First-principles data

formula, space group, case, theory, result
NaBiS2, R-3m, "(11-20) surface, 4.1 Å film", PBE, average nearest-neighbor distance ⟨d_NN⟩ 2.589 Å; film thickness (nucleus to nucleus) 1.696 Å; shortest interatomic distance 2.537 Å
SnS₂, I4̄2d, "(110)-oriented surface, film 8.7 angstroms in thickness", PBE, average nearest-neighbor distance ⟨d_NN⟩ 2.362 Å; film thickness (nucleus to nucleus) 8.471 Å; shortest interatomic distance 2.227 Å
VPtNi, Imm2, "(010)-oriented surface, film 7.3 angstroms in thickness", PBE, average nearest-neighbor distance ⟨d_NN⟩ 2.507 Å; film thickness (nucleus to nucleus) 5.520 Å; shortest interatomic distance 2.478 Å
TaWSe4, C2/m, "sheet, 2 layers", PBE+D3(BJ), average nearest-neighbor distance ⟨d_NN⟩ 2.553 Å; thickness t measured between outermost atomic centres 9.752 Å; mean interlayer spacing ⟨d⟩ 6.324 Å